First-principles data

Formula  Space group  Functional  Result
hexagonal Au1 Hf5 Sb3  P6_3/mcm  DFT (r2SCAN)  ΔE_f -0.59 eV/atom
CsTlSnS3  P-1  DFT (r2SCAN)  electronic band gap at the r2SCAN level without SOC 2.22 eV
hexagonal C15 Fe5 Y12  P-62m  DFT (r2SCAN)  ΔE_f -0.40 eV/atom
Cs3PdPb4  Pmmn  DFT (r2SCAN)  N(E_F) 0.28 per eV per atom